Calculated properties

Crystal	Symmetry	System	Functional	Remark	Result
CaPb$_4$S$_5$	I4/m	neutral sulfur-site vacancy (next to 1 Ca and 5 Pb), 30-atom cell, from the pure elements	PET-OMat-S (machine-learned potential)	-	formation energy E$_f$ 2.54 eV
SrMgPtGa$_2$(100) surface	Imm2	8.7 Å film	HSE03	-	work function φ 3.59 eV
Ca6SnSiO2	Fm-3m	-	DFT-PBEsol	-	isotropic aggregate V$_S$ 3.967 km s⁻¹; Debye temperature (elastic) 470.7 K
RbGeFBr2	P21/m	-	DFT-HSE06	-	calculated largest eigenvalue gap in the neighborhood of the Fermi level 4.441 eV; calculated occupied-unoccupied gap 4.441 eV
InGa2Al2Sb5	Cm	(010) surface, 4.4 Å film	DFT-PBEsol	-	surface energy γ 0.47 J/m²
Cd3SSeTe(010)	Cc, no. 9	film thickness 7.5 Å	EV93	-	ionization potential 5.24 eV
Zn8Se4TeS3	R3m	-	Stillinger-Weber (force field)	-	Debye temperature (elastic) 306.3 K
CoAl$_3$(0001) surface	P6$_3$/mmc	15.0 Å film	r2SCAN+rVV10	-	density of states within about 0.2 eV of the Fermi energy 0.473 states/eV per atom
Pd3NiSe8	C2/m	-	r2SCAN-L	doubtful: it includes the strain energy of another functional's geometry	E$_{form}$ -0.28 eV per atom
In7AlP7As	Pm	-	DFT-HSE06	-	calculated largest eigenvalue gap in the neighborhood of the Fermi level 1.415 eV; calculated occupied-unoccupied gap 1.415 eV
Ag6Al	R-3	(0001) surface, 11.6 Å film	HISS	doubtful: it includes the strain energy of another functional's geometry	surface energy γ 0.91 J/m²
Y$_2$Zr$_2$N$_3$(001) surface	C2/m	5.5 Å film	DFT-r2SCAN	-	work function φ 3.51 eV
CaLa$_3$Pt$_8$	Cm	-	HSE12s	-	density of states within about 0.4 eV of the Fermi energy 0.424 states/eV per atom
Ba$_2$V$_3$O$_9$	P2$_1$	chlorine dopant on an oxygen site (site 9 of 9), 1 in 18	DFT-PBEsol	-	calculated largest eigenvalue gap in the neighborhood of the Fermi level 2.233 eV; calculated occupied-unoccupied gap 0.247 eV
Co$_2$NiGa$_3$(110) surface	P4/mmm	5.9 Å film	r2SCAN+rVV10	-	work function φ 4.92 eV
Li2CdSiTe4	I-42m	-	DFT-PBEsol	-	B$_0$ 30 GPa
VB$_2$ (vanadium diboride)	-	(10-11) slab, about 8 Å thick, with Ti for the outermost V	mBEEF	-	density of states within about 0.2 eV of the Fermi energy 0.272 states/eV per atom
Zr$_2$TaRh(110) surface	P4/mmm	4.6 Å film	r2SCAN+rVV10	-	surface energy γ 1.99 J/m²
Sc$_2$In$_3$GaN$_6$(100) surface	C2/m	9.6 Å film	HISS+SOC	-	calculated energy band gap 0.71 eV
Ti5MoZn4	P4/mmm	-	DFT-PBEsol	-	atomic volume 15.1 A^3/atom
NiTl$_2$OsO$_6$	Fm-3m	indium dopant on a nickel site, 1 in 4	DFT-HSE06	not the ground state; doubtful: the moment doesn't fit the electron count, so bands are partly filled on this k-mesh	calculated occupied-unoccupied gap 0.000 eV; M$_{tot}$ per cell 6.25 μ_B; highest spin magnetic moment among all atomic sites 1.788 μ_B
BaSrMgTaO$_6$	F-43m	neutral magnesium antisite on the strontium site, 40-atom cell	DFT-PBEsol	-	density of states within about 0.4 eV of the Fermi energy 0.712 states/eV per atom
LiIrBi2O6	R3	Si substituting for Bi (site 2 of 2), 1 in 6	r2SCAN+SOC	doubtful: it includes the strain energy of another functional's geometry	substitutional energy -2.84 eV
wolframite indium orthotantalate	-	zinc dopant on an indium site, 1 in 4	PBEsol+U	-	M$_{tot}$ per cell 0.998 μ_B; highest spin magnetic moment among all atomic sites 0.088 μ_B
RhZn	Pm-3m	(110) surface, 18.9 Å film	DFT-r2SCAN	doubtful: the k-mesh, or the interpolation on it, may be too coarse	density of states within about 0.2 eV of the Fermi energy 0.656 states/eV per atom
YRhAu2	P4/mmm	neutral Y vacancy, 32-atom cell, from the pure elements	DFT-HSE06	doubtful: it includes the strain energy of another functional's geometry	formation energy E$_f$ 4.22 eV
Cu3SbSe4	I-42m	Re substituting for Sb, 1 in 4	HSE12s	-	density of states within about 0.4 eV of the Fermi energy 0.172 states/eV per atom
BiTeSeCl$_4$	P-1	-	r2SCAN+D3(BJ)	-	atomic volume 31.3 A^3/atom
Zr$_2$N$_2$O(010) surface	C2/m	8.5 Å film	MACE-MPA-0+D3(BJ) (machine-learned potential)	-	surface energy γ 1.54 J/m²
HgPtCl$_6$	C2/m	-	DFT-r2SCAN	-	reciprocal of the direction-averaged inverse hole effective mass 1.810 mₑ
Hf$_2$B$_3$(100) surface	Cmcm	6.9 Å film	DFT-HSE06	-	density of states within about 0.2 eV of the Fermi energy 0.405 states/eV per atom
Ni3Au2CuSn6	P-31m	neutral Ni-on-Au antisite, 36-atom cell, from the pure elements	DFT-r2SCAN	-	formation energy E$_f$ 0.05 eV